DFT results

layered lithium cobalt oxide (+2.4% biaxial strain in the (0001) plane, other dimensions held) was studied in DFT (PBEsol), where its mean distance to the nearest neighbour equals 1.979 Å, its shortest distance from Co to its first shell of neighbours equals 1.930 Å and its longest distance from Co to its first shell of neighbours equals 1.930 Å.
Within DFT (PBEsol), TiVC2 [P4/mmm] (on the lattice of TiNbC2) is found to have a mean distance to the nearest neighbour of 2.187 Å and a mean distance from the V site to its 6 nearest neighbours of 2.190 Å.
Ni3CdN [Pm-3m] (+3% biaxial strain in the (001) plane, other dimensions held) was studied in DFT (PBEsol), where its mean distance to the nearest neighbour equals 2.087 Å, its shortest distance from N to its first shell of neighbours equals 1.899 Å and its longest distance from N to its first shell of neighbours equals 1.955 Å.
geikielite (magnesium titanate) [R$\bar{3}$] (on the lattice of MgGeO3) was studied in DFT (PBEsol), where its mean distance to the nearest neighbour equals 1.880 Å and its mean distance from the Ti site to its 6 nearest neighbours equals 1.959 Å.
Within DFT (PBEsol), cubic Pd$_3$Sc [Pm$\bar{3}$m] (on the lattice of YPd3) is found to have a mean distance to the nearest neighbour of 2.869 Å and a mean distance from the Sc site to its 12 nearest neighbours of 2.869 Å.
brucite H$_2$MgO$_2$ [P$\bar{3}$m1] (+3% biaxial strain in the (0001) plane, other dimensions held) was studied in PBE+D3(BJ), where its mean distance to the nearest neighbour equals 1.200 Å, its shortest distance from H to its first shell of neighbours equals 0.966 Å and its longest distance from H to its first shell of neighbours equals 0.966 Å.
trigonal Mg$_2$Sb$_2$Sr [P$\bar{3}$m1] (on the lattice of CaMg2Sb2) was studied in DFT (PBEsol), where its mean distance to the nearest neighbour equals 2.912 Å and its mean distance from the Sr site to its 6 nearest neighbours equals 3.265 Å.
Within DFT (PBEsol), tetragonal Ge$_4$TaW [P4/mmm] (on the lattice of TaWSi4) is found to have a mean distance to the nearest neighbour of 2.631 Å and a mean distance from the Ge site to its 10 nearest neighbours of 2.646 Å.
Within DFT (PBEsol), antiperovskite AlLa$_3$N (on the lattice of La3InN) is found to have a mean distance to the nearest neighbour of 2.742 Å and a mean distance from the Al site to its 12 nearest neighbours of 3.581 Å.
PdSiGe [I-4m2] (on the lattice of PdPtGe) was studied in DFT (PBEsol), where its mean distance to the nearest neighbour equals 2.516 Å and its mean distance from the Si site to its 10 nearest neighbours equals 2.748 Å.
tetragonal Al$_3$PSb$_2$ [I$\bar{4}$m2] (+1.12% shear strain between [001] and [100]) was studied in DFT (PBEsol), where its mean distance to the nearest neighbour equals 2.536 Å, its shortest distance from Sb to its first shell of neighbours equals 2.629 Å and its longest distance from Sb to its first shell of neighbours equals 2.640 Å.
Within DFT (PBEsol), tetragonal C$_3$NbTaV [I4mm] (on the lattice of TiTaNbC3) is found to have a mean distance to the nearest neighbour of 2.141 Å and a mean distance from the V site to its 6 nearest neighbours of 2.189 Å.